First-principles data

MoV8 (space group I4/mmm) was studied in GGA-PBEsol, where its lowest optical phonon frequency at Γ (imaginary shown as negative) equals 147.5 cm^-1.
Ti12AgIn3 (space group P4/mmm) was studied in GGA-PBEsol, where its DOS near E_F (about ±0.4 eV) equals 1.316 states/eV per atom.
Within HSE, the (010) facet of Al2Ga3As4Sb (space group Cm) (6.1 Å film) is found to have an E_surf of 0.72 J/m².
A 2D sheet of ordered Sb2Se1.5Te1.5 (space group Cm) (2 layers) was studied in r2SCAN+D3(BJ), where its mean nearest-neighbor separation equals 2.909 angstrom, its vertical distance between the top and bottom atoms equals 17.21 angstrom and its average interlayer spacing equals 10.08 angstrom.
Within optB86b-vdW, a neutral germanium monovacancy (site 2 of 2) in La8Ge5Sb (space group I-4) (28-atom cell, from the pure elements) (remark: doubtful: it includes the strain energy of another functional's geometry) is found to have an E_form of 2.95 eV.
Within GGA-PBEsol, HgLi2HF6 (space group C2/m) is found to have a ΔH_f of -1.98 eV atom⁻¹.
BiMnCuSe3 (space group P21/m) was studied in HSE (remark: not the ground state), where its lattice parameter a equals 8.130 angstrom, its unit-cell edge length b equals 4.057 angstrom, its lattice parameter c equals 8.624 angstrom, its ρ equals 6.822 g/cc, its mean nearest-neighbor separation equals 2.597 angstrom and its lattice parameter β (conventional cell) equals 105.0 degrees.
Within r²SCAN, the (11-20) facet of In3CuCo (space group P3m1) (6.6 Å film) is found to have a mean nearest-neighbor separation of 2.600 angstrom, a film thickness (nucleus to nucleus) of 4.739 angstrom and a min. internuclear distance of 2.520 angstrom.
Within r²SCAN, Rh3Co3Mn2Ti8 (space group I4/mmm) (remark: doubtful: it includes the strain energy of another functional's geometry) is found to have a mixing energy relative to Ti4MnRh3 and Ti4MnCo3 in the P4/mmm structure of -37.11 meV per atom.
Indium replacing cobalt (site 1 of 2) in Co3Se4O10Cl2 (space group C2/m) (1 in 6) was studied in optB88-vdW, where its total magnetization of the cell equals 14 Bohr magnetons and its largest local spin magnetic moment μ_spin equals 2.479 Bohr magnetons.
Within BLYP, the (010) surface of Fe5PtPdNi3 (space group Amm2) (3.6 Å film) (remark: doubtful) is found to have an electron spin polarization in an energy window around E_F of -59.20 %.
The (001) surface of RuSeTe (space group P213) (12.3 Å film) was studied in GGA-PBEsol, where its electron affinity (EA) equals 4.51 eV.
The (11-20) facet of Al3AgNiPt (space group P3m1) (5.8 Å film) was studied in r²SCAN, where its work function equals 4.36 eV.
Within GGA-PBEsol, phosphorus replacing oxygen (3-fold site) in CoSO4 (space group Pnma) (1 in 32) (remark: not the ground state) is found to have a total magnetization of the cell of 21 Bohr magnetons and a largest local spin magnetic moment μ_spin of 2.536 Bohr magnetons.
Within GGA-PBEsol, Ru2Ta (space group I41/amd) is found to have an average volume per atom of 14.7 Å3/atom.
Within LDA, a 2D sheet of Be2H3BO5 (space group P1) (2 layers) (remark: doubtful) is found to have a work function of 2.51 eV.
Arsenic replacing germanium (site 1 of 3) in MnNi3La2Ge4 (space group P-4m2) (1 in 16) was studied in r²SCAN, where its lattice parameter a equals 4.202 angstrom, its lattice parameter c equals 10.02 angstrom, its average bond length at the dopant site (4 nearest neighbors) equals 2.387 angstrom and its relative variation of the volume per atom equals 0.038 %.
The (110) facet of FeFr3F6 (space group Fm-3m) (13.5 Å film) was studied in sX-LDA, where its largest local spin magnetic moment μ_spin equals 4.601 Bohr magnetons.
A neutral aluminum monovacancy (next to 1 As and 3 P) in Al3InP3As (space group C2) (48-atom cell, from the pure elements) was studied in GGA-PBEsol, where its E_form equals 3.20 eV.
Within r²SCAN, silver replacing zinc (12-fold site) in Zn6BaSi2 (space group P4/mmm) (1 in 24) (remark: doubtful) is found to have a DOS near E_F (about ±0.4 eV) of 0.229 states/eV per atom.
The (11-20) facet of Pb2SrTe3 (space group P-3m1) (4.6 Å film) was studied in GGA-PBEsol, where its ionization potential equals 4.84 eV.
Within GGA-PBEsol, the (010) facet of Al5Ti (space group C2/m) (17.1 Å film) is found to have an E_surf of 1.00 J/m².
Within GGA-PBEsol, the (101) surface of AuAlS2 (space group P42/m) (12.5 Å film) is found to have an E_surf of 0.39 J/m².
YLaMg (space group I4mm) was studied in r²SCAN, where its lattice parameter a equals 3.847 angstrom and its lattice parameter c equals 12.87 angstrom.